{"compound": "cubic perovskite KMgF₃", "method": "HSE06 hybrid DFT", "calculated E_gap [eV]": 9.53}